Simulation summary

We ran PBEsol ΔSCF on r²SCAN+rVV10 geometries on a C atom (in C11H24N3Zr; bonded to H, 2 C and Zr; one of 5 alike) of reacted ZrCp(NMe2)3 (turned into C11H24N3Zr (with H from the slab, on O)) on α-cristobalite SiO2 (101) with silanol number α_OH = 4.9 nm⁻² (single silanols) (coverage 0.61 per nm²) (remark: not checked against measurements; other products may be lower) and found that its core-level C 1s binding-energy shift (relative to C bonded to H, 2 C and Zr in gaseous ZrCp(NMe2)3) is 0.52 eV.

When a C atom (in C8H10O2Ru; bonded to 3 C and Ru; one of 2 alike) of the adsorbed product of the step Ru(dmbd)(CO)3 → Ru(dmbd)(CO)2* + CO* (dmbd = 2,3-dimethylbutadiene) on bare Ru(0001) (coverage 0.99 per nm²) is calculated with PBEsol ΔSCF on r²SCAN+rVV10 geometries (remark: not checked against measurements; the product may have lower forms; a charge-transfer final state, so the main line may lie higher), the core-level C 1s binding-energy shift (relative to C bonded to 3 C and Ru in gaseous Ru(dmbd)(CO)3, after adding the adsorbate-free surface's work function) is -1.27 eV.

When a C atom (in C2H7AlN; bonded to 3 H and C) of the adsorbed product of the step N-AlEt2* + NH3 → N-AlEt(NH2)* + C2H6 (earlier: AlEt3 monomer binds at N-H and loses Et as C2H6) on β-Si3N4(0001) with 6.0 NH2 and 6.0 NH per nm² (coverage 0.67 per nm²) is calculated with HSE06 ΔSCF on r²SCAN+rVV10 geometries (remark: not checked against measurements; the product may have lower forms), the C 1s CLS (zero at C attached to 3 H and C in gas-phase AlEt3) is -1.34 eV.

We ran r²SCAN ΔSCF on r²SCAN+rVV10 geometries on a C atom (bonded to O and Ru, and to 3 Mo of the surface; one of 3 alike) of intact adsorbed tricarbonyl(1,3-cyclohexadiene)ruthenium on adsorbate-free Mo(110) (coverage 0.89 per nm²) (remark: not checked against measurements) and found that its core-level C 1s binding-energy shift (relative to C bonded to O and Ru in gaseous Ru(chd)(CO)3, after adding the adsorbate-free surface's work function) is -3.67 eV, its initial-state part of the C 1s shift (relative to C bonded to O and Ru in gaseous Ru(chd)(CO)3, after adding the adsorbate-free surface's work function) is -0.19 eV and its final-state (screening) part of the C 1s shift (relative to C bonded to O and Ru in gaseous Ru(chd)(CO)3, after adding the adsorbate-free surface's work function) is -3.48 eV.